Computed values

At the r2SCAN level, BiYO₃ [R3c, no. 161] shows an average second-order on-site IFC of Y atoms of 237 N/m, an average second-order on-site IFC of Bi atoms of 195 N/m and an average second-order on-site IFC of O atoms of 138 N/m.
At the r2SCAN+U level, Ti₇MnSr₇BaO₂₄ [R3m, no. 160] shows an average second-order on-site IFC of Ba atoms of 162 N/m, an average second-order on-site IFC of Sr atoms of 98 N/m, an average second-order on-site IFC of Mn atoms of 388 N/m, an average second-order on-site IFC of Ti atoms of 319 N/m and an average second-order on-site IFC of O atoms of 175 N/m.